## Ca2Ir3Sn5 (Cmc21)
r²SCAN results
density of states at the Fermi level: 0.52 per eV per atom

## LaYGe₂ (Pmc2₁)
r²SCAN results
density of states at the Fermi level: 0.54 per eV per atom

## Ba₂AgPtO₆ (I4/m)
r²SCAN results
density of states at the Fermi level: 0.47 per eV per atom

## NbNi₁₂Si₃ (P4/mmm)
r²SCAN results
density of states at the Fermi level: 0.22 per eV per atom

## MgFe2 (P63/mmc)
r²SCAN results
density of states at the Fermi level: 0.42 per eV per atom

## TaNb₃Ga₂B₂ (P3m1)
r²SCAN results
density of states at the Fermi level: 0.23 per eV per atom

## HfMnSi (Pnma)
r²SCAN results
density of states at the Fermi level: 0.24 per eV per atom

## BiSnTe₂ (Cmcm)
r²SCAN+rVV10 results
density of states at the Fermi level: 0.40 per eV per atom

## Mn₂VAl (Fm3̄m)
r²SCAN results
density of states at the Fermi level: 0.42 per eV per atom

## ZrTi₅ (P6̄2m)
r²SCAN results
density of states at the Fermi level: 0.93 per eV per atom

## SrPtBi₂ (Cmcm)
r²SCAN+rVV10 results
density of states at the Fermi level: 0.32 per eV per atom

## ScCoB (Pnma)
r²SCAN results
density of states at the Fermi level: 0.40 per eV per atom